{"formula": "tetradymite-type Bi2TeSe2", "xc": "r2SCAN+rVV10", "magnetic moment [μB per atom]": 0.00}
{"formula": "tetragonal TiVN", "sg": "P4/nmm", "xc": "r2SCAN", "magnetic moment [μB per atom]": 0.00}
{"formula": "ThAl3", "sg": "P63/mmc", "xc": "r2SCAN", "magnetic moment [μB per atom]": 0.00}
{"formula": "monoclinic LaYTi2S6", "sg": "P2_1/m", "xc": "r2SCAN", "magnetic moment [μB per atom]": 0.00}